Calculated properties

Ga3Al2P4Sb (Imm2), +1.5% biaxial strain in the (001) plane by OFR2 (remark: doubtful) → hole mass (harmonic mean over directions) 0.255 m_e